## Ba3CeSe7 [Imm2, #44], temperature: 300, bands: hse06, doping: 19
Boltzmann transport at a constant relaxation time (r²SCAN's bands fitted to HSE06's, with spin-orbit coupling) results
thermopower at n = 10¹⁹ cm⁻³ and T = 300 K within the constant scattering time approximation: -498 uV/K
m*_cond (10¹⁹ electrons/cm³, 300 K): 5.09 mₑ
n-type complexity factor Nv*K* at 300 K and n = 10¹⁹ cm⁻³: 0.9
(S²σ)_max for electron doping (CRTA, τ = 10 fs, T = 300 K): 6.4 μW/(cm K²)
n-type PF_max (best axis, 300 K, τ = 10 fs): 14.1 μW/(cm K²)
peak σS² along the most favorable axis relative to σS² along the least favorable axis at equal n-type doping (300 K): 5.5

## SrAg2GeS4 [I-42m, #121], temperature: 300, bands: hse06, doping: 19
Boltzmann transport at a constant relaxation time (r²SCAN's bands fitted to HSE06's, with spin-orbit coupling) results
thermopower at n = 10¹⁹ cm⁻³ and T = 300 K within the constant scattering time approximation: -131 uV/K
m*_cond (10¹⁹ electrons/cm³, 300 K): 0.24 mₑ
n-type complexity factor Nv*K* at 300 K and n = 10¹⁹ cm⁻³: 1.0
(S²σ)_max for electron doping (CRTA, τ = 10 fs, T = 300 K): 2.0 μW/(cm K²)
n-type PF_max (best axis, 300 K, τ = 10 fs): 2.3 μW/(cm K²)
peak σS² along the most favorable axis relative to σS² along the least favorable axis at equal n-type doping (300 K): 1.7